Within HSE06, Ga3PAs2 in Cc is found to have an atomic volume of 22 Å³/atom.

Fe8Co2Si in C2/m was studied in r2SCAN, where its D(E) averaged from about 0.4 eV below to about 0.4 eV above E_F equals 0.511 states/eV per atom, its spin polarization near E_F equals -37.86 % and its highest spin magnetic moment among all atomic sites equals 2.830 μ_B.

The neutral V(Sb) defect (site 2 of 3) in B₆P₂AsSb₃ in P3m1, #156 (48-atom cell) was studied in LDA, where its net spin magnetization integrated over the cell equals 1 μ_B and its highest spin magnetic moment among all atomic sites equals 0.648 μ_B.

Within r2SCAN+SOC, the P(Se) defect (next to 2 Cd, 1 Hg and 1 Zn) in Cd₃Hg₃Zn₂Se₈ in Cmm2, #35 (1 in 16) (remark: doubtful: it includes the strain energy of another functional's geometry) is found to have a substitutional energy of 1.9 eV.

Within HSE06, Mg substituting for Ga in GaAl5As2Sb4 in P3m1 (1 in 4) is found to have a calculated maximum bandgap in the neighbourhood of the Fermi energy of 0.587 eV and a calculated HOMO-LUMO energy gap ΔE_HL of 0.000 eV.

YbGa₂Al₂ in I4/mmm, #139 was studied in TM, where its D(E) averaged from about 0.2 eV below to about 0.2 eV above E_F equals 0.296 states/eV per atom.

Within r2SCAN, SrCa₅Zn₄ (110) in P4/mmm, #123 (7.8 Å film) is found to have an average nearest-neighbour interatomic distance of 3.183 Å, a slab thickness between the outermost nuclei of 6.318 Å and a minimum distance between any two atoms of 3.013 Å.

The (110) surface of TiAuZn2 in F-43m (4.4 Å film) was studied in r2SCAN, where its E_surf equals 1.3 J m-2.

ZrFe₆Ge₆ (101̄1) in P6/mmm, #191 (7.6 Å film) was studied in PBEsol (remark: not the ground state), where its D(E) averaged from about 0.2 eV below to about 0.2 eV above E_F equals 0.917 states/eV per atom, its spin polarization near E_F equals -21.08 % and its highest spin magnetic moment among all atomic sites equals 1.971 μ_B.

The (10-10) surface of Co2NiSi3 in P-3m1 (13.5 Å film) was studied in HSE06, where its calculated band-gap energy equals 0.0 eV.

Sc₄GaN₅ (010) in Immm, #71 (8.9 Å film) was studied in HSE06, where its electron affinity χ equals 2.7 eV.

LiSrBi (100) in P4/nmm, #129 (4.8 Å film) was studied in PBEsol+D3, where its VBM depth below vacuum equals 3.0 eV.